DFT results

- rhombohedral Bi1 Cu3 La3 Sb3 (R3c, No. 161), temperature: 900, carriers: holes, doping: 19: DFT (r2SCAN) p-type power factor anisotropy at 900 K (AMSET, best-axis peak over worst-axis value at the same doping) 1.4, dimensionless figure of merit at 900 K, optimized over hole concentration, for an assumed phonon thermal conductivity 1.42, hole deformation potential 1.4 eV, high-frequency dielectric constant ε$_{∞}$ used in the AMSET calculation 22.7, static permittivity entered in the AMSET transport calculation 28.5